{"formula": "wurtzite ZnO doped with 25% Mg on the cation sites, with the dopants aligned in continuous columns along the c axis", "case": "σ = 0, Zn36Mg12O48 cell, uniform +P → layered hexagonal → −P switching", "xc": "DFT-r2SCAN", "P_sp (half the switching charge along c) [μC/cm²]": 82.9}